DFT results

low-cristobalite SiO2(101) carrying 4.9 single silanol (≡Si–OH) sites per nm², etch step (*O)3Si(CH3) + HCl(g) → (*O)2SiCl(CH3) + *OH (HCl breaking the Si-O back bond), supercell cross-section 1.63 nm² by r2SCAN+rVV10 => highest occupied orbital energy of the initial slab on the absolute vacuum scale -7.98 eV, vacuum-aligned LUMO level of the starting slab -1.35 eV, transition-state shift in the cell's outward dipole moment, referenced to the surface before the step -0.47 e Å
(10-10) face of AlN with all outermost Al singly NH2-terminated and all outermost N singly H-terminated, reaction N-AlMeCl* + H → N-AlCl(CH2)* + H2 (hydrogen abstraction by a radical; following N-H* + AlMe2Cl → N-AlMeCl* + CH4; the grafted Al is bonded to one N and one NH2 of the surface), slab area 0.93 nm² per cell by r2SCAN+rVV10 => top of the slab's occupied states referenced to vacuum before the step -5.77 eV, E_LUMO − E_vac of the slab before reaction -1.59 eV, Δμz per cell at the TS relative to the surface before reaction (z along the outward normal) -0.11 e Å
silicon (001)-2x1 passivated with chlorine except at the sites involved, reaction NH3(g) → NH2* + H* (dissociative adsorption) at the two atoms of one dimer (bare Si and bare Si), slab area 2.36 nm² per cell by r2SCAN+rVV10 (remark: its k-points omit Γ, so the gap may be too wide) => top of the slab's occupied states referenced to vacuum before the step -6.06 eV, E_LUMO − E_vac of the slab before reaction -4.90 eV
hydroxylated bixbyite In2O3(111), with 3.4 bridging OH per nm², 1.78 nm^2 surface supercell by r2SCAN+rVV10 => valence band maximum of the slab relative to vacuum -5.77 eV, vacuum-aligned CBM energy of the slab -4.00 eV
(100)-oriented MnO with a clean surface, 1.35 nm^2 surface supercell by HSE06-D3(BJ)//r2SCAN+rVV10 => valence band maximum of the slab relative to vacuum -4.72 eV, vacuum-aligned CBM energy of the slab -1.75 eV
Cu2O(100) with bridging OH at an areal density of 5.6/nm², standing in for copper's native oxide, full inhibitor layer of acetylacetone (enol) (bound by Hacac + OH* → C5H7O2* + H2O), 2.8 molecules per nm² in a 1.43 nm² surface cell by r2SCAN+rVV10 => highest occupied level of the slab relative to vacuum -2.98 eV, slab CBM position on the absolute (vacuum) energy scale -1.91 eV
β-Si3N4(0001) surface with 6.0 NH2 groups and 6.0 NH groups per nm², etch step (*N)2(*NH)SnF + HF(g) + H2O(g) → (*N)2SnF2···*NH2 + H2O(g) (HF adding across the Sn-N back bond (to *NH), with H2O as the proton's relay; Sn in place of the reacting Si atom), supercell cross-section 1.50 nm² by r2SCAN+rVV10 => position of the slab's highest occupied electronic level after the step and loss of any gaseous product (vacuum level set to zero) -4.70 eV, position of the slab's lowest empty electronic level after the step and loss of any gaseous product (vacuum level set to zero) -1.01 eV, Δμ per cell along the outward normal (final minus initial surface, any gaseous product removed) -0.13 e Å
hydroxylated anatase TiO2(001), with 4.7 terminal OH per nm², after replacing 3.1 OH per nm² by F, 1.28 nm² cell by r2SCAN+rVV10 (remark: a rebuilt layer, which a real surface needn't reach) => valence band maximum of the slab relative to vacuum -8.63 eV, vacuum-aligned CBM energy of the slab -5.81 eV
GaP(110) (clean surface), reaction AsH3(g) → AsH2* + H* (dissociative adsorption; AsH2 goes to the Ga atom and H to the P atom) at two bonded surface atoms (bare Ga and bare P), slab area 1.25 nm² per cell by r2SCAN+rVV10 (remark: its k-points omit Γ, so the gap may be too wide) => top of the slab's occupied states referenced to vacuum before the step -5.79 eV, E_LUMO − E_vac of the slab before reaction -3.92 eV
initially clean monoclinic HfO2(-111) with 3.1 O per nm² each replaced by 2 Br, 1.31 nm^2 surface supercell by HSE06//r2SCAN+rVV10 => valence band maximum of the slab relative to vacuum -7.43 eV, vacuum-aligned CBM energy of the slab -3.33 eV
pristine rutile SnO2(110), etch step CH3F(g) → CH3 (on 1 O) + F (on 1 Sn) (CH3F breaking its C-F bond), supercell cross-section 1.29 nm² by r2SCAN+rVV10 (remark: sensitive to the slab's thickness) => highest occupied orbital energy of the initial slab on the absolute vacuum scale -7.83 eV, vacuum-aligned LUMO level of the starting slab -6.43 eV, transition-state shift in the cell's outward dipole moment, referenced to the surface before the step 0.66 e Å
a-Al2O3 with a surface OH coverage of 7.2 per nm², inhibitor layer of acetylacetone (enol) (bound by Hacac + OH* → C5H7O2* + H2O), 0.9 molecules per nm² in a 1.11 nm² surface cell by r2SCAN+rVV10 (remark: one patch of a glass that a learned potential made; the slab has a lower form) => highest occupied level of the slab relative to vacuum -5.72 eV, slab CBM position on the absolute (vacuum) energy scale -1.92 eV
HF-exposed hydroxylated wurtzite ZnO(0001) surface (initially 5.6 bridging OH per nm², 0.9 HF per nm² adsorbed), 1.08 nm^2 surface supercell by r2SCAN+rVV10 (remark: a rebuilt layer, which a real surface needn't reach; the polar slab has an unscreened field) => valence band maximum of the slab relative to vacuum -5.22 eV, vacuum-aligned CBM energy of the slab -3.58 eV
InGaZnO4 (amorphous, clean surface), etch step *GaBr2 + HBr(g) → *GaBr2-Br + H (on 1 Br) (HBr splitting its H-Br bond; once the site has reacted with 2 HBr), at a site with one Ga that starts bonded to O at 1.86, O at 1.96, O at 2.01, O at 2.03 and Br at 2.36 Å, 1.16 nm² cell by r2SCAN+rVV10 (remark: one patch of a glass that a learned potential made; the reference surface relaxed to a lower form; the site starts with other ligands than the equation's) => highest occupied orbital energy of the initial slab on the absolute vacuum scale -6.82 eV, vacuum-aligned LUMO level of the starting slab -5.08 eV, change in outward dipole moment per cell from the initial surface to the adsorbed products 0.11 e Å
Si0.5Ge0.5(100)-(2×1), with one H on each dimer atom, after replacing 6.5 H per nm² by F, 1.23 nm² cell by r2SCAN+rVV10 (remark: a rebuilt layer, which a real surface needn't reach; one random arrangement of the alloy; this method missed its lab check on level shifts) => valence band maximum of the slab relative to vacuum -5.95 eV, vacuum-aligned CBM energy of the slab -5.47 eV
initially clean monoclinic ZrO2(-111) with 10.5 HCl per nm² adsorbed, 1.33 nm^2 surface supercell by HSE06//r2SCAN+rVV10 (remark: a rebuilt layer, which a real surface needn't reach) => valence band maximum of the slab relative to vacuum -7.67 eV, vacuum-aligned CBM energy of the slab -3.14 eV
CuCl(110), 1.60 nm² cell by r2SCAN+rVV10 (remark: the whole slab distorted, so it may not be the real surface) => valence band maximum of the slab relative to vacuum -5.49 eV, vacuum-aligned CBM energy of the slab -3.88 eV
Ge(100)-2×1 with the dangling bond of every dimer atom saturated by one H, etch step (*Ge)GeF3 + H2O(g) → *GeH + GeF3(OH)(g) (H2O breaking the last Ge-Ge back bond; once the site has reacted with 2 HF), supercell cross-section 1.28 nm² by r2SCAN+rVV10 (remark: its k-points omit Γ, so the gap may be too wide) => highest occupied orbital energy of the initial slab on the absolute vacuum scale -5.47 eV, vacuum-aligned LUMO level of the starting slab -3.99 eV
wurtzite CoO(0001) with 5.7 bridging OH per nm² (a model of cobalt's native oxide), full inhibitor layer of acetic acid (bound by AcOH + OH* → C2H3O2* + H2O), 1.40 nm² cell, 5.7 molecules per nm² by r2SCAN+rVV10 => highest occupied level of the slab relative to vacuum -3.92 eV, slab CBM position on the absolute (vacuum) energy scale -2.89 eV
GaF3(01-12), fivefold site, 2.01 nm^2 surface supercell by HSE06-D3(BJ)//r2SCAN+rVV10 => valence band maximum of the slab relative to vacuum -11.43 eV, vacuum-aligned CBM energy of the slab -5.40 eV
otherwise H-covered 4H-SiC(000-1), reaction H(g) + F* → HF(g) (abstraction by a radical) at a surface C atom, a neighbouring C bears H, 0.98 nm² cell by r2SCAN+rVV10 (remark: its k-points omit Γ, so the gap may be too wide) => top of the slab's occupied states referenced to vacuum before the step -4.59 eV, E_LUMO − E_vac of the slab before reaction -1.41 eV, ε_HOMO of the product slab relative to the vacuum level after removal of any volatile product -4.28 eV
monolayer MoS2 with 8.6 S per nm² replaced by O, 1.40 nm^2 surface supercell by r2SCAN+rVV10 => valence band maximum of the slab relative to vacuum -6.22 eV, vacuum-aligned CBM energy of the slab -5.72 eV
H-covered 4H-SiC(000-1), neutral Ge atom on Si's site, 0.98 nm² cell by r2SCAN+rVV10 (remark: its k-points omit Γ, so the gap may be too wide) => highest occupied level of the slab (with Ge in the second atomic layer, relative to vacuum) -4.13 eV, lowest unoccupied level of the slab (with Ge in the second atomic layer, relative to vacuum) -1.00 eV, highest occupied level of the slab (with Ge in the fourth atomic layer, relative to vacuum) -4.12 eV, lowest unoccupied level of the slab (with Ge in the fourth atomic layer, relative to vacuum) -0.99 eV